Simulation summary

r2SCAN+rVV10 gives HfO2:Ti (Pca2₁, Ti on 9.38% of cation sites) (fully relaxed, single Hf29Ti3O64 SQS) a mean static dielectric constant at fixed strain of 24.6, a κ along the long axis a (static, fixed strain) of 21.0, a low-frequency dielectric constant along [010], clamped cell of 26.5 and an εcc(0) at fixed strain, c being the polar axis of 26.3.
RPBE ΔSCF on r2SCAN+rVV10 geometries gives a surface Rh atom (bonded to 9 Rh, and to Ga of the adsorbate; level with the adsorbate-free surface's top heavy atom; one of 2 alike) beside reacted GaMe3 (split into CH3Ga (on Rh) and 2 × CH3 (on Rh)) on bare Rh(111) slab (adsorbed at a surface density of 1.01 × 10¹⁴ per cm²) (remark: its lab check passed, but had no case like this; other products may be lower) a Rh 3d5/2 binding energy (referenced to the Fermi level, calibrated to one measured line) of 306.79 eV and a Rh 3d5/2 relative binding energy (substrate line set to zero) of -0.43 eV.